Within PBEsol ΔSCF on r2SCAN+rVV10 geometries, an O atom (in C3H11AlNO3; bonded to 2 O) of the adsorbed product of the step O-AlH2(NMe3)* + O3 → O-AlH(NMe3)(OOOH)* (earlier: AlH3(NMe3) binds at O-H and loses H as H2) on α-cristobalite SiO2(101) with 4.9 single silanols per nm² (coverage 0.61 per nm²) (remark: its lab check passed, but had no case like this; the product may have lower forms; less sure, as electrons probably drifted into a level that the hole pulls down) is found to have an O 1s binding energy (referenced to the vacuum level of the adsorbate-free surface, calibrated to one measured line) of 541.68 eV and an O 1s binding energy shift relative to the substrate peak of 3.74 eV.

Within HSE06 ΔSCF on r2SCAN+rVV10 geometries, a surface O atom (bonded to Hf, and to Mo of the adsorbate; 2.5 Å below the adsorbate-free surface's top heavy atom) beside intact adsorbed MoF6 on amorphous HfO2 with 6.7 F per nm² (coverage 0.84 per nm²) (remark: its lab check passed, but had no case like this; one small patch, and a learned potential made the glass; the surface is metastable, as it has a lower form; a bond of the surface opens; less sure, as electrons probably drifted into a level that the hole pulls down) is found to have an O 1s binding energy (referenced to the vacuum level of the adsorbate-free surface, calibrated to one measured line) of 537.15 eV and an O 1s binding energy shift relative to the substrate peak of 1.52 eV.

Within HSE06 ΔSCF on r2SCAN+rVV10 geometries, a surface O atom (bonded to H and Ti, and to Al of the adsorbate; donating an H bond to O; 0.1 Å below the adsorbate-free surface's top heavy atom) beside the adsorbed product of the step O-H* + AlMe2(OiPr) → O-AlMe(OiPr)* + CH4 on surface-hydroxylated anatase TiO₂(001) (4.7 OH_t/nm²) (coverage = 0.78/nm2) (remark: its lab check passed, but had no case like this; the real surface's full reconstruction is left out; the product may have lower forms) is found to have an O 1s binding energy (referenced to the vacuum level of the adsorbate-free surface, calibrated to one measured line) of 537.59 eV and an O 1s binding energy shift relative to the substrate peak of 1.84 eV.

A surface O atom (bonded to H and 2 La, and to Al of the adsorbate; donating an H bond to O; 0.1 Å above the adsorbate-free surface's top heavy atom) beside the adsorbed product of the step O-H* + AlMe2(OiPr) → O-AlMe(OiPr)* + CH4 on hydroxylated hexagonal La2O3(0001), with 10.0 OH per nm² (coverage 0.83 per nm²) was studied in r2SCAN ΔSCF on r2SCAN+rVV10 geometries (remark: its lab check passed, but had no case like this; one of several forms of this termination; the surface is metastable, as it has a lower form; the product may have lower forms; a little less sure, as it converged slowly), where its O 1s binding energy (referenced to the vacuum level of the adsorbate-free surface, calibrated to one measured line) equals 535.19 eV.

A surface O atom (bonded to 2 Al, and to Al of the adsorbate; accepting an H bond from O; level with the adsorbate-free surface's top heavy atom) beside the adsorbed product of the step O-AlMe2* + H2O2 → O-AlMe(OMe)* + H2O (earlier: AlMe3 monomer binds at O-H and loses Me as CH4) on hydroxylated α-Al2O3(0001), with 15.3 bridging OH per nm² (coverage 0.73 per nm²) was studied in r2SCAN ΔSCF on r2SCAN+rVV10 geometries (remark: its lab check passed, but had no case like this; the product may have lower forms), where its O 1s binding energy (referenced to the vacuum level of the adsorbate-free surface, calibrated to one measured line) equals 534.12 eV, its O 1s binding energy shift relative to the substrate peak equals -0.12 eV, its ΔBE_initial(O 1s) vs. substrate peak equals -0.45 eV and its final-state relaxation term in BE(O 1s) − BE(substrate O 1s) equals 0.33 eV.

Within HSE06 ΔSCF on r2SCAN+rVV10 geometries, a surface O atom (bonded to H and 2 Zr; 0.1 Å above the adsorbate-free surface's top heavy atom) beside reacted CF3COOH (split into C2F3O2 (on Zr) and H (on O)) on clean m-ZrO₂(-111) (coverage = 0.75/nm2) (remark: its lab check passed, but had no case like this; other products may be lower) is found to have an O 1s binding energy (referenced to the vacuum level of the adsorbate-free surface, calibrated to one measured line) of 536.82 eV and an O 1s binding energy shift relative to the substrate peak of 1.64 eV.

A surface O atom (bonded to H and 2 Zn; donating an H bond to O; 0.1 Å above the adsorbate-free surface's top heavy atom) beside the adsorbed product of the step O-Ga(NMe2)2* + H2O → O-Ga(NMe2)(OH)* + HNMe2 (earlier: Ga(NMe2)3 monomer binds at O-H and loses NMe2 as HNMe2) on ZnO(0001) (wurtzite, hydroxylated, 5.6 bridging OH/nm²) (coverage = 0.92/nm2) was studied in PBEsol ΔSCF on r2SCAN+rVV10 geometries (remark: its lab check passed, but had no case like this; the slab has an unscreened polarization field; the slab's own field lowers the top's lines by roughly 0.2 eV against the substrate's; the product may have lower forms), where its O 1s binding energy (referenced to the vacuum level of the adsorbate-free surface, calibrated to one measured line) equals 533.62 eV and its O 1s binding energy shift relative to the substrate peak equals 0.10 eV.